[DFT-r2SCAN] Co₃Si [No. 139]: K0 = 227 GPa
[MACE-MPA-0 (machine-learned potential)] In₃Au₂P₅ [No. 12]: K0 = 73 GPa
[PET-OMat-S+D3(BJ) (machine-learned potential)] Cu₂HfSe₃ [No. 11]: K0 = 42 GPa
[DFT-PBEsol] AuCuIn₄ [No. 123]: K0 = 70 GPa
[DFT-PBEsol] BaCuAsS₄ [No. 82]: K0 = 31 GPa
[PET-OMat-S (machine-learned potential)] ZrNiB4 [Cmmm]: K0 = 234 GPa
[DFT-PBEsol] Zr₂Ta₂WC₅ [No. 12]: K0 = 306 GPa
[DFT-PBEsol] Rh₃Pb [No. 69] (remark: doubtful: it relaxed to a cell whose proportions differ from the given one's by over 8%): K0 = 214 GPa
[DFT-PBEsol] Mg4ScSe5 [I4/mmm]: K0 = 67 GPa
[SevenNet-l3i5 (machine-learned potential)] Cs2AgF5 [P4/mmm] (remark: doubtful: it relaxed to a cell whose proportions differ from the given one's by over 8%): K0 = 15 GPa
[DFT-HSE06] BaAg₂Ga₃ [No. 191]: K0 = 56 GPa
[DFT-PBEsol] Ti₄Rh₅Al [No. 123]: K0 = 210 GPa
[SevenNet-0 (machine-learned potential)] Ti7Fe4Co2 [C2/m]: K0 = 132 GPa
[DFT-PBEsol] La₄Cs₄Se₃STe₄ [No. 160]: K0 = 31 GPa
[DFT-PBEsol] CoPt₃Al₄ [No. 146]: K0 = 194 GPa
[SevenNet-0 (machine-learned potential)] Fe₅B₂ [No. 65]: K0 = 240 GPa